First-principles data

- (111)-oriented AuBi2 surface (Fm-3m, no. 225), 4.1 Å film: GGA-PBEsol E_vac − E_F 4.11 eV
- (100)-oriented LaTi2TaO8 surface (I-4m2, no. 119), 10.6 Å film: GGA-PBE ionization potential (IP) 6.71 eV